When a substitutional Au impurity at the Ga site in β-gallium(III) oxide (charge state +2, on the octahedral gallium site) is calculated with DFT (r2SCAN), the Au off-site displacement Δr is 0.07 angstrom.

When an O atom (bonded to 1 In and 3 Zn; 2.69 Å from the defect) at an O vacancy holding two H (charge +2; as one H on metal and a hydroxyl; the missing O was bonded to 1 In and 3 Zn; nearest metals In at 2.0 Å, Zn at 2.1 Å, Zn at 2.3 Å, Zn at 2.8 Å and Zn at 3.1 Å) in amorphous In-Ga-Zn oxide (In:Ga:Zn = 3:1:1) is calculated with LAK on r2SCAN geometries (remark: such values missed their lab check; a learned potential made the glass), the oxygen-17 quadrupolar coupling C_Q is 1.87 MHz.

We ran rev-vdW-DF2 on adsorbed CH3CC on the Si-terminated (011) facet of PtSi (axes chosen so that b < a < c) and found that its minimum adsorbate–surface C–Si distance is 1.80 angstrom, its maximum C–C bond distance in the adsorbate is 1.45 angstrom and its r(C–H) within the adsorbate is 1.10 angstrom.

We ran HSE06 on r2SCAN+rVV10 geometries on the (21-30) 180° domain wall in wurtzite AlN (kinked IDB*, kink spacing 2½ cells, migrating by kink motion, +2% biaxial strain perpendicular to the polar axis) (remark: not checked against measurements; small changes of the gap are unreliable) and found that its calculated electronic band gap (of a single domain, on the supercell's k-mesh) is 5.20 eV, its calculated electronic band gap (with the walls, on the supercell's k-mesh) is 5.09 eV, its valence band maximum relative to that of a single domain is 0.08 eV and its conduction band edge relative to a single domain's is -0.03 eV.

We ran transition-state theory on HSE06-D3(BJ)//r2SCAN+rVV10 on the etch step (*O)(*Si)(*SiCl)SiCl + HCl(g) → (*Si)(*SiCl)SiCl2···*OH (HCl adding across the Si-O back bond; O inserted in one of its back bonds) on silicon (100) surface in the 2×1 reconstruction with one chlorine atom at each end of every dimer (periodic slab with a lateral area of 1.18 nm²) (remark: r2SCAN+rVV10 missed its lab check on barriers) and found that its common logarithm of the rate in s⁻¹ per empty site for crossing the barrier from the gas at 1 Torr and 25 °C is -18.2, its common logarithm of the rate in s⁻¹ per empty site for crossing the barrier from the gas at 1 Torr and 250 °C is -9.4, its common logarithm of the rate in s⁻¹ per empty site for crossing the barrier from the gas at 1 Torr and 600 °C is -4.5, its common logarithm of the rate coefficient in s⁻¹ for crossing the barrier from the adsorbed state at 25 °C is -12.2 and its common logarithm of the rate coefficient in s⁻¹ for crossing the barrier from the adsorbed state at 250 °C is -2.4.

We ran DD-RSH-CAM on a substitutional Gd impurity at the Cd site in wurtzite cadmium selenide (P63mc) (remark: this method missed its lab check) and found that its most positive stable charge is 1 e and its lower end of the stable charge-state range is 0.00 e.

When the removal of one surface atom as H2O(g) on fluorinated bixbyite In2O3(111) slab with 3.4 F_bridge per nm² plus 1.1 adsorbed HF per nm² (lateral cell area of 1.78 nm²) is calculated with rev-vdW-DF2//r2SCAN+rVV10 (remark: not checked against measurements; a rebuilt layer, which a real surface needn't reach; an upper bound), the ΔE_rem (minimum over sites found, any ligands supplied by the surface) is 1.23 eV.

We ran PBEsol ΔSCF on r2SCAN+rVV10 geometries on a surface Ni atom (bonded to 5 Si, and to Al of the adsorbate; 0.1 Å below the adsorbate-free surface's top heavy atom) beside intact adsorbed AlEt3 on pristine (010) facet of Pnma NiSi (smallest lattice constant b) (0.89 nm⁻² coverage) (remark: its lab check passed, but had no case like this; the thin slab distorts; the surface is metastable, as it has a lower form; its calibration, in a metal, may not carry over; at best metastable, as a reacted form is lower) and found that its E_B(Ni 2p3/2) (E_F = 0, calibrated to one experimental line) is 853.13 eV.

When interstitial O in amorphous In-Ga oxide (In:Ga = 3:1) (at a site where it rests at charge 0 as a peroxide ion, with O bonded to In at 2.12 Å, In at 2.24 Å, and O bonded to In at 2.20 Å, In at 2.28 Å, Fermi level at the conduction band minimum, against ½O2) is calculated with DFT (r2SCAN) (remark: a learned potential made the glass; not checked against measurements, and a related check on crystals missed; one site in one model), the formation energy at charge 0 is 0.90 eV and the formation energy at charge -2 is 0.14 eV.

We ran r2SCAN+rVV10 on polar orthorhombic (Pca21) Hf0.5Zr0.5O2 with Mg on 3.12% of the cation sites and compensating vacancies on 1.56% of the O sites ((001) film at -1% biaxial strain, one quasi-random Zr16Hf15MgO63 cell) and found that its cell volume normalised by the number of cation sites is 33.05 Å^3, its average polar anion displacement relative to the fluorite structure is 0.280 angstrom and its average biaxial film stress σ_f (compressive negative) is -4.7 GPa.

When an In atom (bonded to 6 O; 3.76 Å from the defect) at an O vacancy (charge 0; the missing O was bonded to 1 In, 2 Ga and 1 Zn; nearest metals Ga at 1.6 Å, In at 1.7 Å, Ga at 2.5 Å, Zn at 2.6 Å and In at 3.8 Å) in amorphous In-Ga-Zn oxide (In:Ga:Zn = 1:2:1) is calculated with LAK on r2SCAN geometries (remark: such values missed their lab check, which had only other elements; a learned potential made the glass), the nuclear quadrupole interaction constant C_Q(¹¹⁵In) is -392 MHz.

When the Y + Tl system (two neutral atoms in free space) (lowest electronic state identified) is calculated with scalar-relativistic r2SCAN, the HOMO eigenvalue at an interatomic distance of 2.4 Å is -3.87 eV and the HOMO eigenvalue at an interatomic distance of 2.6 Å is -3.91 eV.